- LaFe2AlO6 in Imm2, no. 44, (1 0 0) face, 11.1 Å thick film: HSE06 conduction band minimum below the vacuum level 4.14 eV
- HfS2 in R-3m, sheet, 2 layers: MGGAC conduction band minimum below the vacuum level 5.27 eV
- FrLuSe2, (11-20) surface slab, ca. 8 Å thick, in the ordered crystal's own setting, outermost Fr sites occupied by Cs: HSE06 conduction band minimum below the vacuum level 1.80 eV
- CsK2AsO4 in I-42m, no. 121, (1 0 0) face, 12.7 Å thick film: PBEsol conduction band minimum below the vacuum level 2.12 eV
- RhPoBr, nanosheet: LAK conduction band minimum below the vacuum level 3.78 eV
- BeCdSn2As4 in I-4, (100) surface, 5.8 Å film: r2SCAN conduction band minimum below the vacuum level 4.22 eV
- Al2PAs, (110) surface slab, film thickness ~8 Å: WC conduction band minimum below the vacuum level 4.40 eV
- Pb5CdS6 in C2/m, no. 12, (0 1 0) face, 12.3 Å thick film: PBEsol conduction band minimum below the vacuum level 3.48 eV